[HSE06 on r2SCAN+rVV10 geometries] polar orthorhombic (Pca21) Hf0.5Zr0.5O2 with N on 3.12% of the anion sites and compensating vacancies on 1.56% of the O sites, (001) film, 0% biaxial strain, Hf16Zr16O61N2 SQS cell, homogeneous polarization switching via the tetragonal phase (remark: the tetragonal structure is distorted): computed band gap (at the transition state) = 4.87 eV